Computed values

decomposition of adsorbed Al(CH$_{3}$)$_{3}$ to adsorbed Al(CH$_{3}$)$_{2}$ and adsorbed CH$_{3}$ on Al/Ni-terminated NiAl(110) was studied in rev-vdW-DF2, where its Al-C distance in the transition state (breaking bond) equals 2.90 Å, its magnitude of the transition state's imaginary frequency (rigid slab) equals 83 cm-1, its net Bader charge on the adsorbate in the transition state equals 0.09 e and its zero-point correction to the forward barrier equals -0.03 eV.